[LAK on r2SCAN geometries] a-In–Ga–Zn–O with cation ratio In:Ga:Zn = 2:3:1, O atom (bonded to 2 In and 2 Ga; 2.82 Å from the defect) at an O vacancy (charge 0; the missing O was bonded to 2 In and 2 Ga; nearest metals Ga at 1.6 Å, In at 1.8 Å, In at 2.5 Å, Ga at 2.8 Å and Zn at 2.9 Å) (remark: such values missed their lab check; a learned potential made the glass): ¹⁷O quadrupolar coupling constant C_Q = -2.80 MHz
[r2SCAN] a-In–Ga–Zn–O with cation ratio In:Ga:Zn = 3:2:1, O atom (bonded to 1 In, 1 Ga and 1 Zn; 2.54 Å from the defect) at an O vacancy holding two H (charge 0; as two H on metals; the missing O was bonded to 2 In, 1 Ga and 1 Zn; nearest metals Zn at 1.7 Å, Ga at 2.0 Å, In at 2.8 Å, In at 2.8 Å and In at 3.2 Å) (remark: such values missed their lab check; a learned potential made the glass; includes a lasting rearrangement of the glass): ¹⁷O quadrupolar coupling constant C_Q = 3.51 MHz, quadrupolar asymmetry = 0.42
[r2SCAN] amorphous Ga-Zn mixed oxide with a molar Ga-to-Zn ratio of 1:1, O atom (bonded to 2 Ga and 2 Zn; to 2 Ga and 1 Zn without the defect; 3.09 Å from the defect) at interstitial H (charge -1; as a hydroxyl; nearest metals Ga at 2.5 Å, Ga at 2.6 Å, Zn at 2.6 Å, Zn at 2.9 Å and Zn at 3.4 Å) (remark: such values missed their lab check; a learned potential made the glass; metals trap two of the electrons; includes a lasting rearrangement of the glass): ¹⁷O quadrupolar coupling constant C_Q = 1.58 MHz, quadrupolar asymmetry = 0.71
[r2SCAN with semicore states] amorphous Ga-Zn mixed oxide with a molar Ga-to-Zn ratio of 5:1, O atom (bonded to 3 Ga at 1.85 to 2.06 Å), defect-free, quenched sample 4 (remark: such values missed their lab check; a learned potential made the glass): ¹⁷O quadrupolar coupling constant C_Q = 5.32 MHz
[HSE06 on r2SCAN geometries] a-In–Ga–Zn–O with cation ratio In:Ga:Zn = 1:3:6, O atom (bonded to 1 Ga and 3 Zn; 2.57 Å from the defect) at an O vacancy (charge 0; the missing O was bonded to 1 In, 1 Ga and 2 Zn; nearest metals Zn at 1.6 Å, Zn at 1.7 Å, In at 2.2 Å, Ga at 2.4 Å and Zn at 2.8 Å) (remark: such values missed their lab check; a learned potential made the glass; the sign means little, as η is near 1): ¹⁷O quadrupolar coupling constant C_Q = -2.46 MHz
[LAK on r2SCAN geometries] In2O3 with an amorphous structure, O atom (bonded to 3 In; 2.00 Å from the defect) at interstitial H (charge -1; as a hydroxyl; nearest metals In at 2.6 Å, In at 2.7 Å, In at 2.9 Å, In at 3.2 Å and In at 3.2 Å) (remark: such values missed their lab check; a learned potential made the glass; metals trap two of the electrons, and in HSE06 such forms are almost never as stable as charge +1; includes a lasting rearrangement of the glass): ¹⁷O quadrupolar coupling constant C_Q = 3.59 MHz
[LAK on r2SCAN geometries] amorphous In-Ga-Zn oxide (In:Ga:Zn = 3:1:1), O atom (bonded to 1 In and 2 Ga; 2.69 Å from the defect) at an O vacancy holding one H (charge +1; as H on metal; the missing O was bonded to 2 In, 1 Ga and 1 Zn; nearest metals Ga at 1.8 Å, Zn at 2.3 Å, In at 2.6 Å, In at 2.9 Å and In at 3.1 Å) (remark: such values missed their lab check; a learned potential made the glass): ¹⁷O quadrupolar coupling constant C_Q = 4.45 MHz
[LAK on r2SCAN geometries] a-In–Ga–Zn–O with cation ratio In:Ga:Zn = 1:4:1, O atom (bonded to 3 Ga; 2.72 Å from the defect) at interstitial H (charge -1; as H on metal; nearest metals Zn at 1.6 Å, Ga at 1.8 Å, Ga at 2.4 Å, Ga at 2.8 Å and Ga at 2.9 Å) (remark: such values missed their lab check; a learned potential made the glass; usually not the lowest form at this charge; includes a lasting rearrangement of the glass): ¹⁷O quadrupolar coupling constant C_Q = 4.68 MHz